HfSi by thermal ALD from HfI₄ (first pulse), SiCl₄ (second pulse) and H₂ (third pulse) on the Si-terminated HfSi(210) surface (axes b < c < a), doses: 10 Pa for 2 s then 100 Pa for 10 s then 100 Pa for 10 s, with 5 s purges / a mean-field microkinetic model on RPBE//rev-vdW-DF2 (worse than guessing on published processes) (remark: this model missed its lab check; some by-products' volatility is assumed; no growth of HfSi; that may be false, as this functional puts deposition too far uphill) / net Hf deposition per ALD cycle at 400 °C 0.043 atoms/nm² / net Si deposition per ALD cycle at 400 °C 0.035 atoms/nm²